Computed values

PBE0-D3(BJ)//ωB97X-D3(BJ) run on dissociative electron attachment to gas-phase SiCl2(THF) yielding SiCl2⁻ and tetrahydrofuran, thf: tetrahydrofuran (remark: not checked against measurements) finished: 0 K thermochemical limit for the reaction = -0.49 eV